First-principles data

Formula	Case	Theory	Remark	Fermi-referenced C 1s XPS binding energy calibrated to a single measured peak [eV]
clean (010) face of orthorhombic NiSi (Pnma, shortest axis b)	C atom (bonded to 3 H and C; one of 3 alike) of intact adsorbed GaEt3, areal coverage of 0.89 per square nanometer	PBEsol ΔSCF on r2SCAN+rVV10 geometries	its lab check passed, but had no case like this; the thin slab distorts; the surface is metastable, as it has a lower form; partly dissociated, with a bond stretched by over 18%; at best metastable, as a reacted form is lower	284.13